At the PET-OMat-S (machine-learned potential) level, the (100) surface of ErMn2Ge2 (I4/mmm) (5.8 Å film) shows an E_surf of 1.64 J m-2.

At the HISS level, a (100)-oriented HfTi2Ga2 surface (P4/mbm, No. 127) (7.2 Å film) shows a theoretical Eg of 0.00 eV.

According to DFT-r2SCAN, a (101)-oriented NiCuIn4 surface (P4/mmm, No. 123) (14.3 Å film) has a work function Φ of 4.15 eV.

According to PBEsol+SOC, a (001) film of CmAs (about 12 Å thick) has a theoretical Eg of 0.00 eV.

Experiment gives CoSi (P213) a work function of 4.87 eV (polycrystal). According to DFT-HSE06, a (100)-oriented CoSi surface (P21/c, No. 14) (7.6 Å film) has a work function Φ of 4.59 eV.

At the DFT-r2SCAN level, a (11-20)-oriented Cd2HgSe2Te surface (P3m1, No. 156) (6.6 Å film) shows an avg. NN distance rNN of 2.649 Å, an extent of the slab's atomic coordinates along the surface normal of 5.153 Å and a shortest interatomic distance d_min of 2.594 Å.

At the HSE12s level, MoWRe2S4Te4 (Cm) (remark: doubtful: it includes the strain energy of another functional's geometry) shows an alloy formation enthalpy from the Cm parent compounds MoReS2Te2 and WReS2Te2 of 0.848 meV atom⁻¹.

At the rev-vdW-DF2 level, Au substituting for Al in Al (I4/mmm) (1 in 36) (remark: doubtful: it includes the strain energy of another functional's geometry) shows a ΔE_sub of -0.58 eV.

According to SevenNet-0 (machine-learned potential), a (001)-oriented Ag8Cu surface (P-1, No. 2) (12.2 Å film) has an E_surf of 0.87 J m-2.

According to DFT-HSE06, a (110)-oriented NbRu5Si4 surface (P4/mmm, No. 123) (8.2 Å film) has a theoretical Eg of 0.00 eV.

According to r²SCAN+rVV10, neutral lithium at an interstitial site in TlMnSbI6 (P312, No. 149) (27-atom cell, from the pure elements) has a ΔEf of -0.76 eV.

According to HSEsol, a (110)-oriented Mg4NbPd5 surface (P4/mmm, No. 123) (8.3 Å film) has an electronic DOS in a window of about ±0.2 eV centered on the Fermi energy of 0.423 states/eV per atom.

At the HSE12s level, H4CoO2Br2 (C2/m) (remark: doubtful) shows a theoretical largest spacing between adjacent energy levels near the Fermi level of 5.105 eV.

According to DFT-PBEsol, ζ-Cu10Sn3 (P63/m, No. 176) has a formation energy per atom of -0.01 eV per atom.

According to DFT-PBEsol, a (100)-oriented Rb2SrSnTe4 surface (I-42m, No. 121) (13.0 Å film) has a theoretical Eg of 1.18 eV.

According to r²SCAN+D3(BJ)+SOC, a (010)-oriented CdHg2S3 surface (Cc, No. 9) (12.4 Å film) (remark: doubtful: it includes the strain energy of another functional's geometry) has an E_surf of 0.46 J m-2.

According to r²SCAN+D3(BJ), the neutral oxygen self-interstitial in VTaO4 (P2/c, No. 13) (24-atom cell) has a theoretical largest spacing between adjacent energy levels near the Fermi level of 0.374 eV and a theoretical highest occupied to lowest unoccupied eigenvalue gap of 0.110 eV.

According to DFT-HSE06, Br substituting for I (2-fold site) in Cd3SbClI2 (Pm) (1 in 8) has a ΔE_sub of -0.35 eV.

At the DFT (LDA) level, a (110)-oriented Ga2SiSe surface (I-42d, No. 122) (4.0 Å film) shows an ionisation energy of 5.47 eV.

At the DFT-PBEsol level, a neutral Bi vacancy in InAu2Bi (Pm) (24-atom cell, from the pure elements) shows a ΔEf of 1.13 eV.

At the DFT (LDA) level, RbYIn2I6 (R3, No. 146) shows a conduction-band effective mass of 1.50 m0.

At the DFT-r2SCAN level, a neutral vacancy on the antimony sublattice (site 3 of 7) in In4Al3Sb7 (Cm, No. 8) (42-atom cell, from the pure elements) (remark: doubtful) shows a ΔEf of 3.60 eV.

At the DFT-r2SCAN level, Ni2ZnAl2 (P4/mbm, No. 127) shows an electronic DOS in a window of about ±0.4 eV centered on the Fermi energy of 0.239 states/eV per atom.

According to SevenNet-l3i5 (machine-learned potential), a (010)-oriented GaAlAsSb surface (Pmm2, No. 25) (6.3 Å film) has an E_surf of 0.51 J m-2.

According to DFT-PBEsol, Rh3Cu (P-6m2) has a c13 of 163.5 GPa, a c33 of 415.6 GPa, a c44 of 74.38 GPa, a ν_VRH of 0.319, a longitudinal acoustic velocity (polycrystalline average) of 5.785 km s⁻¹ and a polycrystalline transverse sound velocity of 2.984 km s⁻¹.

According to DFT-r2SCAN, Ta3WC2N2 (Pmm2, No. 25) has a theoretical Eg of 0.00 eV.

At the HSE12s level, AgSbSe3 (C2/m) shows an electronic DOS in a window of about ±0.2 eV centered on the Fermi energy of 0.467 states/eV per atom.

According to HISS, a (001)-oriented Al12Si surface (Im-3, No. 204) (3.8 Å film) (remark: doubtful: it includes the strain energy of another functional's geometry) has an E_surf of 0.97 J m-2.

According to revTPSS, a substitutional gallium impurity at the germanium site (site 5 of 5) in Sn3Ge5SeTe7 (P1, No. 1) (1 in 10) (remark: doubtful: it includes the strain energy of another functional's geometry) has a ΔE_sub of -0.17 eV.

According to DFT-HSE06, the (001) surface of YIrO4 (P21/c) (3.6 Å film) has a theoretical minimum direct energy gap of 2.086 eV.

At the DFT-HSE06 level, Ru substituting for Fe in Co2FeAl (Fm-3m) (1 in 8) shows an electronic DOS in a window of about ±0.4 eV centered on the Fermi energy of 0.390 states/eV per atom, a spin polarisation of the electronic states near the Fermi level of -33.38 %, a M_tot per cell of 40.14 μ_B and a maximum atom-resolved spin moment of 3.177 μ_B.

According to HISS, a (110)-oriented RhCo4Ga5 surface (P4/mmm, No. 123) (6.1 Å film) (remark: doubtful: it includes the strain energy of another functional's geometry) has an E_surf of 0.81 J m-2.